DFT results

baddeleyite (O₂Zr), Al(Zr)-Al(Zr) complex, charge -1, spin 1/2, about C1 symmetry, nucleus: Zr with 7 O at 2.09 to 2.25 Å, 3.42 Å from the atom with the most spin by HSE06 (remark: this charge is never the stable one; the isotropic part lacks core polarization) -> axial ⁹¹Zr hyperfine coupling b (A∥ = a + 2b) -0.11 MHz